Simulation summary

Crystal  Case  Theory  Remark  Result
gas-phase reaction GaH2(iPr) → GaH2 + iPr  -  ωB97M-V//PBE0-D3(BJ)  not checked against measurements  bond dissociation enthalpy at 298 K 275.0 kJ/mol; Gibbs energy of reaction at 298 K and 1 bar 225 kJ/mol; Gibbs energy of reaction at 500 K and 1 bar 191 kJ/mol; Gibbs energy of reaction at 700 K and 1 bar 157 kJ/mol
amorphous In-Ga-Zn oxide (In:Ga:Zn = 10:1:1)  In atom (with a share of the trapped electrons; neighbours O at 2.12, 2.14, 2.15, 2.21 and 2.25 Å; nearest metal Zn at 3.18 Å; 2.26 Å from the defect) at an O vacancy (charge 0; the missing O was bonded to 4 In; nearest metals In at 1.7 Å, In at 2.3 Å, In at 2.6 Å, In at 2.7 Å and Ga at 3.4 Å)  r2SCAN  a learned potential made the glass; it may ionize in a larger cell  gain of s electrons in the atom's sphere (relative to the same atom without the defect) 0.05